[DFT (r2SCAN)] PbHg2SeTe2 (Cm): hole mass (harmonic mean over directions) = 0.634 m_e
[rev-vdW-DF2] SeO2 (No. 41) (remark: doubtful): hole mass (harmonic mean over directions) = 1.573 m_e